Within LC-ωPBE-D3(BJ)/SMD//B3LYP-D4, the aqueous cleavage of the Si-C bond of Si(OH)-CH2 at a corner of the cage Si4(CH2)6, whose other corners bear H (a cluster model of SiC) by water (3 extra explicit water molecules, water only, dissociative route) (remark: this method missed its lab check; the change with temperature is unreliable) is found to have a log10 of the Eyring rate constant per bond (s⁻¹) in pure water at 80 °C of -19.0 and a log10 of the Eyring rate constant per bond (s⁻¹) in pure water at 160 °C of -14.8. A C atom (bonded to H, 2 C and Ru; C-C 1.50 to 1.51 Å, C-Ru 2.14 Å) of intact adsorbed RuCp2 on clean (110) surface of RuAl (θ = 1.00 nm⁻²) was studied in RPBE ΔSCF on r²SCAN+rVV10 geometries (remark: its lab check passed, but had no case like this; partly dissociated, with a bond stretched by over 18%; at best metastable, as a reacted form is lower), where its C 1s binding energy (referenced to the Fermi level, calibrated to one measured line) equals 283.93 eV. A Ga atom (bonded to 5 O; 2.55 Å from the defect) at interstitial H (charge -1; as a hydroxyl; nearest metals Ga at 2.4 Å, Ga at 2.5 Å, Ga at 2.5 Å, Ga at 2.7 Å and Ga at 2.9 Å) in a-GaZnO (Ga:Zn = 5:1) was studied in r2SCAN meta-GGA (remark: such values missed their lab check; a learned potential made the glass; metals trap two of the electrons; includes a lasting rearrangement of the glass), where its ⁷¹Ga quadrupole coupling C_Q (eQV_zz/h) equals 20.6 MHz and its η (EFG) equals 0.72. The reaction B(C2H5)2* → BC2H5* + H* + C2H4(g) (β-hydride elimination; the group's β H atom goes to a surface Ge atom that is three or more bonds from its site) at the two atoms of one dimer (Ge-B(C2H5)2 and Ge-H) on otherwise adsorbate-free Si(001)-(2×1) capped by one monolayer of Ge (2.36 nm² supercell) was studied in HSE06-D3(BJ)//r²SCAN+rVV10 (remark: not checked against measurements; a spin crossing wasn't calculated; the saddle covers only part of the step), where its activation energy Ea equals 1.77 eV, its Eb,rev referenced to the adsorbed products equals 0.24 eV and its Ea,overall incl. desorption (largest energy increase from any state to a later one) equals 2.64 eV.